Calculated properties

Formula & Space group & Theory & Volume per atom [Å^3/atom] \\
\hline
CaZnAsI & R-3m & r2SCAN+rVV10 & 27.1 \\